DFT results

[transition-state theory on optB88-vdW//r2SCAN+rVV10] bare Mo(110), reaction Mo(CO)6 → Mo(CO)5* + CO* at a full inhibitor layer of hexafluoroacetylacetone (enol) (bound by Hhfac → C5HO2F6* + ½ H2; 2.6 per nm²), less one molecule per cell,, 1.54 nm² cell, gas at 10 Pa (remark: not checked against measurements; from a constrained structure, not a true saddle; the top may be a constrained point on the way into the layer; with estimated vibrations): base-10 logarithm of the per-site net rate in s⁻¹ at 250 °C, assuming no competing reactions = 2.5, base-10 logarithm of the per-site net rate in s⁻¹ at 350 °C, assuming no competing reactions = 1.6
[transition-state theory on r2SCAN+rVV10] uncovered WC(0001) terminated by W, reaction RuCp2 → C10H9Ru* + H* (by C-H scission; RuCp2 = bis(cyclopentadienyl)ruthenium), in-plane cell area 0.88 nm², pressure of the gas 10 Pa (remark: this method missed its lab check on sticking probabilities; a lower, reacted state exists; the adsorbed molecule has a nearly broken bond; the saddle may be that of another motion): Arrhenius activation energy at 250 °C, relative to the adsorbed state = 0.44 eV, lg(A/s⁻¹) for the forward reaction of the adsorbed reactant, T = 250 °C = 13.0, base-10 logarithm of the unimolecular rate constant from the adsorbed state in s⁻¹ at 250 °C = 8.7
[ωB97M-V//r2SCAN+rVV10] a-HfO2 with an OH site density of 6.7 sites/nm², reaction HfCl4 → HfCl3* + Cl* at a full inhibitor layer of CF3C2H4SH (bound by CF3C2H4SH + OH* → C3H4SF3* + H2O; 3.3 per nm²), 1.19 nm² of surface per supercell (remark: not checked against measurements; one patch of a glass that a learned potential made): E(adsorbed products) − E(separated reactants) = -0.78 eV
[transition-state theory on HSE06-D3(BJ)//r2SCAN+rVV10] a-MoO3 with 4.1 OH/nm² (Mo native oxide model), (1,3-cyclohexadiene)(p-cymene)ruthenium adsorbed, in-plane cell area 1.46 nm², pressure of the gas 10 Pa (remark: not checked against measurements; one patch of a glass that a learned potential made): log10 θ_mol,eq (fractional, non-reactive) at 250 °C = 0.0
[transition-state theory on r2SCAN+rVV10 (no better than guessing on published processes)] Si(110), with one H on each top Si atom versus amorphous SiO2 with 4.1 OH per nm², initial uptake of Mo(CO)6 with no inhibitor, precursor at 10 Pa (remark: this method missed its lab check on sticking probabilities; first steps on ideal surfaces, not a film's selectivity; one patch of a glass that a learned potential made; the slab has a lower form; this approach missed its lab check on selectivity): log10 of the H/Si(110)-to-SiO2 uptake rate ratio at 150 °C = -8.6, log10 of the H/Si(110)-to-SiO2 uptake rate ratio at 250 °C = -6.7, log10 of the H/Si(110)-to-SiO2 uptake rate ratio at 350 °C = -5.5
[transition-state theory on r2SCAN+rVV10] wurtzite CoO(0001) with 5.7 bridging OH per nm² (a model of native cobalt oxide), MoO2Cl2 adsorbed on a full inhibitor layer of butanethiol (bound by BuSH + OH* → C4H9S* + H2O; 5.7 per nm²), less one molecule per cell,, 1.40 nm² of surface per supercell (remark: not checked against measurements; it binds more strongly between the inhibitors; rates may be too high at low temperature; with estimated vibrations): common logarithm of k_des in s⁻¹ for the molecularly adsorbed species leaving intact at 250 °C = 12.9
[transition-state theory on r2SCAN+rVV10] uncovered cubic TaN(100) in a distorted form, reaction Ru(EtCp)2 → C14H17Ru* + H* (by C-H scission, on the surface's metal atoms; Ru(EtCp)2 = bis(ethylcyclopentadienyl)ruthenium), in-plane cell area 1.54 nm², pressure of the gas 10 Pa (remark: this method missed its lab check on sticking probabilities; a higher saddle may lie on the way; a structure isn't fully relaxed; the ideal slab's distortion is peculiar to this cell; with estimated vibrations): lg(A/s⁻¹) for the forward reaction of the adsorbed reactant, T = 250 °C = 11.4, base-10 logarithm of the unimolecular rate constant from the adsorbed state in s⁻¹ at 250 °C = 3.0
[transition-state theory on rev-vdW-DF2//r2SCAN+rVV10] W(110) with a (2×1) array of threefold-coordinated O adatoms at a coverage of 0.5 ML, MoCl5 adsorbed on a full inhibitor layer of (dimethylamino)trimethylsilane (bound by SiMe3(NMe2) → SiC3H9* + C2H6N*; 1.2 per nm²), less one molecule per cell,, 1.70 nm² of surface per supercell (remark: not checked against measurements; with estimated vibrations): kB T² d ln k_des/dT for molecular desorption at 400 °C = 2.96 eV, common logarithm of k_des in s⁻¹ for the molecularly adsorbed species leaving intact at 250 °C = -11.0, common logarithm of k_des in s⁻¹ for the molecularly adsorbed species leaving intact at 400 °C = -4.6, common logarithm of k_des in s⁻¹ for the molecularly adsorbed species leaving intact at 550 °C = -0.5
[rev-vdW-DF2//r2SCAN+rVV10] bare Ru(0001) slab, (cyclopentadienyl)tris(dimethylamido)hafnium adsorbed on a full inhibitor layer of benzenethiol (bound by PhSH → C6H5S* + ½ H2; 1.9 per nm²), less one molecule per cell,, 1.57 nm² of surface per supercell (remark: not checked against measurements; the inhibitors move aside, over an unknown barrier): non-dissociative adsorption energy (negative if bound) = -1.49 eV
[transition-state theory on rev-vdW-DF2//r2SCAN+rVV10] bare Cu(111) slab, reaction [C3H7O]* + HfCp(NMe2)3 → NMe2* + [C3H7O]Hf(C5H5)(NMe2)2 (HfCp(NMe2)3 = (cyclopentadienyl)tris(dimethylamido)hafnium) at a full inhibitor layer of isopropanol (bound by iPrOH → C3H7O* + ½ H2; 3.4 per nm²), in-plane cell area 1.48 nm², pressure of the gas 10 Pa (remark: not checked against measurements; an unconfirmed saddle; with estimated vibrations): base-10 logarithm of the per-site net rate in s⁻¹ at 150 °C, assuming no competing reactions = -18.5, base-10 logarithm of the per-site net rate in s⁻¹ at 250 °C, assuming no competing reactions = -15.5, base-10 logarithm of the per-site net rate in s⁻¹ at 350 °C, assuming no competing reactions = -13.4
[r2SCAN+rVV10] pristine TiN(100), tricarbonyl(trimethylenemethane)ruthenium adsorbed on a full inhibitor layer of iodoethane (bound by EtI → C2H5* + I*; 1.7 per nm²), less one molecule per cell,, 1.78 nm² of surface per supercell (remark: a better pose may have been missed; its electronic state is in doubt): shortest adsorbate–surface O–Ti distance (O of the adsorbate, Ti of the surface) = 2.45 Å, precursor Ru height relative to the top of the undisturbed layer (highest heavy atom) = 0.8 Å, total Bader charge of the adsorbed molecule = -0.09 e
[transition-state theory on rev-vdW-DF2//r2SCAN+rVV10] (0001) facet of hexagonal La2O3 bearing 10.0 hydroxyl (OH) groups per square nanometer, reaction Ru(dmbd)(CO)3 → RuC9H10O3* (in which the surface's O-H bond parts; Ru(dmbd)(CO)3 = tricarbonyl(2,3-dimethylbutadiene)ruthenium), in-plane cell area 1.20 nm², pressure of the gas 10 Pa (remark: this method missed its lab check on sticking probabilities; the slab has a lower form; the surface has many forms, and lower ones may exist): Arrhenius activation energy at 250 °C, relative to the adsorbed state = 0.53 eV, base-10 logarithm of the unimolecular rate constant from the adsorbed state in s⁻¹ at 250 °C = 6.4, log10(k_rev/s⁻¹) at 250 °C = 5.0, log10 of the one-way (forward) rate per site in s⁻¹ at 250 °C, with no reverse reaction = -2.2
[transition-state theory on HSE06-D3(BJ)//r2SCAN+rVV10] hydroxylated wurtzite ZnO(0001), with 5.6 bridging OH per nm², reaction O-H* + Ru(EtCp)2 → O-Ru(EtCp)* + EtCpH (Ru(EtCp)2 = bis(ethylcyclopentadienyl)ruthenium), 1.08 nm² cell, gas at 10 Pa (remark: r2SCAN+rVV10 missed its lab check on sticking probabilities; a higher saddle may lie on the way; the polar slab has an unscreened field): Arrhenius activation energy at 250 °C, relative to the adsorbed state = 1.99 eV, base-10 logarithm of the unimolecular rate constant from the adsorbed state in s⁻¹ at 250 °C = -6.7, log10(k_rev/s⁻¹) at 250 °C = 9.5, log10 of the reaction probability per surface collision at 250 °C = -14.4
[transition-state theory on ωB97M-V//r2SCAN+rVV10] dried a-SiO2 with strained, exposed Si sites and 1.4 free OH/nm², reaction C6H6N* + H2 → aniline + H* at a full inhibitor layer of aniline (bound by aniline → C6H6N* + H*; 1.4 per nm²), in-plane cell area 1.45 nm², pressure of the gas 10 Pa (remark: r2SCAN+rVV10 missed its lab check on layers' densities and losses; a higher saddle may lie on the way; a lower path may exist; one patch of a glass that a learned potential made; the slab has a lower form): base-10 logarithm of the per-site net rate in s⁻¹ at 150 °C, assuming no competing reactions = -26.1, base-10 logarithm of the per-site net rate in s⁻¹ at 250 °C, assuming no competing reactions = -20.6, base-10 logarithm of the per-site net rate in s⁻¹ at 350 °C, assuming no competing reactions = -16.8, base-10 logarithm of the per-site net rate in s⁻¹ at 450 °C, assuming no competing reactions = -14.1
[transition-state theory on rev-vdW-DF2//r2SCAN+rVV10] clean NiSi(010) (Pnma setting, b the shortest axis), MoCl5 adsorbed on a full inhibitor layer of butanethiol (bound by BuSH → C4H9S* + H*; 4.4 per nm²), less one molecule per cell,, in-plane cell area 1.13 nm², pressure of the gas 10 Pa (remark: not checked against measurements; the reference layer relaxed to a lower form; the slab has a lower form; with estimated vibrations): log10 θ_mol,eq (fractional, non-reactive) at 400 °C = -2.8
[transition-state theory on optB88-vdW//r2SCAN+rVV10] 4H-SiC(0001), with one H on each top Si atom, MoCl5 adsorbed, 0.98 nm² cell, gas at 10 Pa (remark: not checked against measurements; on the hexagonally stacked one of this polytype's two terraces): log10 θ_mol,eq (fractional, non-reactive) at 250 °C = -8.8
[HSE06-D3(BJ)//r2SCAN+rVV10] Si(100)-(2×1) with one Si–OH and one Si–H per dimer and all Si–OH sites along the same edge of the row, reaction O-H* + Ru(tmm)(CO)3 → O-Ru(CO)3(tmm·H)* (Ru(tmm)(CO)3 = tricarbonyl(trimethylenemethane)ruthenium) at a full inhibitor layer of (dimethylamino)trimethylsilane (bound by SiMe3(NMe2) + H* → SiC3H9* + C2H7N; 3.4 per nm²), less one molecule per cell,, 1.18 nm² of surface per supercell (remark: not checked against measurements): ETS relative to the separated reactants = 0.95 eV, activation energy Ea referenced to the adsorbed state = 1.74 eV, change in transition-state energy on inhibition, inhibited minus uninhibited, most favourable site on each surface = 0.46 eV, E(adsorbed products) − E(separated reactants) = 0.17 eV
[transition-state theory on optB88-vdW//r2SCAN+rVV10 (no better than guessing on published processes)] clean Cu(100) vs. amorphous SiO2 with 4.1 OH/nm², initial uptake of tricarbonyl(trimethylenemethane)ruthenium with no inhibitor, p_precursor = 10 Pa (remark: r2SCAN+rVV10 missed its lab check on sticking probabilities; first steps on ideal surfaces, not a film's selectivity; one patch of a glass that a learned potential made; the reference surface relaxed to a lower form; the slab has a lower form; this approach missed its lab check on selectivity; uptake on Cu(100) may be too high): log10 of the uptake rate ratio of Cu(100) to SiO2 at 150 °C = 4.5
[r2SCAN+rVV10] amorphous Ta2O5 with 4.7 OH·nm⁻² following the surface reaction O-H* + Mo(C6H6)2 → O-Mo(C6H6)(C6H6·H)*, reaction Mo(C6H6)(C6H6·H)* + H2 → MoH(C6H6)* + C6H6·H2, 1.27 nm² of surface per supercell (remark: one patch of a glass that a learned potential made; the slab has a lower form): d(Mo–H) of the new bond in the product = 1.71 Å
[transition-state theory on HSE06-D3(BJ)//r2SCAN+rVV10] a-Al2O3 with an OH site density of 7.2 sites/nm², reaction O-[C4H12NSi]* + MoO2(acac)2 → O-MoO(acac)2(O[C4H12NSi])* (MoO2(acac)2 = bis(acetylacetonato)dioxomolybdenum) at a full inhibitor layer of bis(dimethylamino)dimethylsilane (bound by SiMe2(NMe2)2 + H* → SiC4H12N* + C2H7N; 1.8 per nm²), in-plane cell area 1.11 nm², pressure of the gas 10 Pa (remark: not checked against measurements; crowded by its periodic images; one patch of a glass that a learned potential made; the slab has a lower form; with estimated vibrations): base-10 logarithm of the per-site net rate in s⁻¹ at 150 °C, assuming no competing reactions = -30.6, base-10 logarithm of the per-site net rate in s⁻¹ at 250 °C, assuming no competing reactions = -25.6, base-10 logarithm of the per-site net rate in s⁻¹ at 350 °C, assuming no competing reactions = -22.3
[transition-state theory on HSE06-D3(BJ)//r2SCAN+rVV10] a-WO3 surface (4.1 OH nm⁻²) representing the native oxide of tungsten, reaction O-H* + Ru(EtCp)(NC4H4) → O-Ru(NC4H4)* + EtCpH (Ru(EtCp)(NC4H4) = (ethylcyclopentadienyl)(pyrrolyl)ruthenium), in-plane cell area 1.46 nm², pressure of the gas 10 Pa (remark: r2SCAN+rVV10 missed its lab check on sticking probabilities; a lower path may exist; one patch of a glass that a learned potential made): base-10 logarithm of the per-site net rate in s⁻¹ at 150 °C, assuming no competing reactions = -11.5, base-10 logarithm of the per-site net rate in s⁻¹ at 250 °C, assuming no competing reactions = -6.3, base-10 logarithm of the per-site net rate in s⁻¹ at 350 °C, assuming no competing reactions = -4.5, base-10 logarithm of the per-site net rate in s⁻¹ at 450 °C, assuming no competing reactions = -3.4
[rev-vdW-DF2//r2SCAN+rVV10] bare Ir(111) slab, reaction MoCl5 → MoCl4* + Cl* at a full inhibitor layer of aniline (bound by aniline → aniline*; 1.3 per nm²), 1.59 nm² of surface per supercell (remark: not checked against measurements): ETS relative to the separated reactants = -3.40 eV, activation energy Ea referenced to the adsorbed state = 0.32 eV, change in transition-state energy on inhibition, inhibited minus uninhibited, most favourable site on each surface = -0.10 eV, E(adsorbed products) − E(separated reactants) = -4.48 eV
[rev-vdW-DF2//r2SCAN+rVV10] NH2/OH/NH-terminated amorphous Si2N2O (1.7, 3.4 and 3.4 groups/nm², respectively), reaction N-H* + Ru(dmbd)(CO)3 → N-Ru(CO)3(dmbd·H)* (Ru(dmbd)(CO)3 = tricarbonyl(2,3-dimethylbutadiene)ruthenium), 1.18 nm² of surface per supercell (remark: not checked against measurements; its edge-sharing tetrahedra may be unusually reactive; one patch of a glass that a learned potential made; the slab has a lower form): E(adsorbed products) − E(separated reactants) = 0.77 eV
[rev-vdW-DF2//r2SCAN+rVV10] hydroxylated m-ZrO2(-111) with 4.5 bridging OH/nm², reaction O-H* + Ru(EtCp)(dmpd) → O-Ru(dmpd)* + EtCpH (Ru(EtCp)(dmpd) = (2,4-dimethylpentadienyl)(ethylcyclopentadienyl)ruthenium), 1.33 nm² of surface per supercell (remark: not checked against measurements): E(adsorbed products) − E(separated reactants) = 0.20 eV, reaction energy including product desorption, relative to the separated reactants = 1.70 eV, byproduct desorption energy, E_des = 1.49 eV
[transition-state theory on optB88-vdW//r2SCAN+rVV10 (no better than guessing on published processes)] clean C54 TiSi2(001) versus amorphous SiO2 with 4.1 OH groups per nm², initial uptake of (1-ethyl-1,4-cyclohexadiene)(ethylbenzene)ruthenium with no inhibitor, p_precursor = 10 Pa (remark: r2SCAN+rVV10 missed its lab check on sticking probabilities; first steps on ideal surfaces, not a film's selectivity; one patch of a glass that a learned potential made; the limits are for a further step that takes 1 s or no time; the reference surface relaxed to a lower form; the slab has a lower form; this approach missed its lab check on selectivity; uptake on SiO2 is rough; uptake on TiSi2(001) may be too high): upper limit of lg(R_TiSi2(001)/R_SiO2) at T = 350 °C = 5.8
[transition-state theory on r2SCAN+rVV10] bare Pt(111) slab, reaction C4H10O3P* → C4H9O3P + H* at a full inhibitor layer of butylphosphonic acid (bound by BuPO3H2 → PC4H10O3* + ½ H2; 4.8 per nm²), 1.67 nm² of surface per supercell (remark: this method missed its lab check on layers' densities and losses; the reference surface relaxed to a lower form): kB T² d ln k_fwd/dT at 250 °C = 0.73 eV, forward log10 A (A in s⁻¹, 250 °C) = 13.2, log10(kf/s⁻¹) at 250 °C = 6.2, log10(k_rev/s⁻¹) at 250 °C = 10.2
[transition-state theory on optB88-vdW//r2SCAN+rVV10 (no better than guessing on published processes)] Si0.5Ge0.5(100), with OH on each dimer's Si and H on its Ge, on alternate sides of the row versus methylated amorphous SiO2 (a model of SiOCH), with 2.8 Si-CH3 and 1.4 OH per nm², initial uptake of bis(ethylcyclopentadienyl)ruthenium with no inhibitor, precursor at 10 Pa (remark: r2SCAN+rVV10 missed its lab check on sticking probabilities; first steps on ideal surfaces, not a film's selectivity; one patch of a glass that a learned potential made; the limits are for a further step that takes 1 s or no time; the slab may have a lower form; this approach missed its lab check on selectivity; uptake on SiOCH may be too high; uptake on hydroxylated SiGe may be too high): lower limit of log10 of the uptake rate on hydroxylated SiGe over that on SiOCH (150 °C) = -0.8, upper limit of log10 of the uptake rate on hydroxylated SiGe over that on SiOCH (150 °C) = 2.9
[transition-state theory on rev-vdW-DF2//r2SCAN+rVV10] bare Co(0001) slab, reaction Ru(EtCp)2 → Ru(EtCp)* + EtCp* (Ru(EtCp)2 = bis(ethylcyclopentadienyl)ruthenium) at a full inhibitor layer of butylphosphonic acid (bound by BuPO3H2 → PC4H10O3* + ½ H2; 5.4 per nm²), in-plane cell area 1.47 nm², pressure of the gas 10 Pa (remark: not checked against measurements; a surface atom is drawn up, over an unknown barrier; from a constrained structure, not a true saddle; the final products' energy is unknown; the top may be a constrained point on the way into the layer; with estimated vibrations): base-10 logarithm of the per-site net rate in s⁻¹ at 150 °C, assuming no competing reactions = -55.7, base-10 logarithm of the per-site net rate in s⁻¹ at 250 °C, assuming no competing reactions = -45.3, base-10 logarithm of the per-site net rate in s⁻¹ at 350 °C, assuming no competing reactions = -38.2
[optB88-vdW//r2SCAN+rVV10] a-TiO2 with an OH site density of 4.1 sites/nm², reaction O-H* + TiCl4 → O-TiCl3* + HCl at a full inhibitor layer of acetylacetone (enol) (bound by Hacac + OH* → C5H7O2* + H2O; 2.0 per nm²), less one molecule per cell,, 1.46 nm² of surface per supercell (remark: not checked against measurements; one patch of a glass that a learned potential made): ETS relative to the separated reactants = -0.45 eV, activation energy Ea referenced to the adsorbed state = 0.52 eV, change in transition-state energy on inhibition, inhibited minus uninhibited, most favourable site on each surface = 0.54 eV, E(adsorbed products) − E(separated reactants) = -0.93 eV, reaction energy including product desorption, relative to the separated reactants = -0.53 eV
[transition-state theory on rev-vdW-DF2//r2SCAN+rVV10 (no better than guessing on published processes)] clean Mo(110) vs. amorphous HfO2 with 6.7 OH/nm², initial uptake of tricarbonyl(cycloheptatriene)molybdenum with no inhibitor, p_precursor = 10 Pa (remark: this method missed its lab check on sticking probabilities; first steps on ideal surfaces, not a film's selectivity; one patch of a glass that a learned potential made; this approach missed its lab check on selectivity; uptake on HfO2 may be too low; uptake on Mo(110) may be too high): log10 of the uptake rate ratio of Mo(110) to HfO2 at 150 °C = 15.7
[optB88-vdW//r2SCAN+rVV10] disordered RuO2 on Ru(0001) with an OH density of 3.8 nm⁻² (ruthenium native-oxide model), reaction HfCpCl3 → Hf(C5H5)Cl2* + Cl* (HfCpCl3 = trichloro(cyclopentadienyl)hafnium), 1.57 nm² of surface per supercell (remark: r2SCAN+rVV10 missed its lab check on barriers; a structure isn't fully relaxed; an unconfirmed saddle; includes a change of the surface's moments; its electronic state is in doubt; one patch of a glass that a learned potential made): activation energy Ea referenced to the adsorbed state = 0.39 eV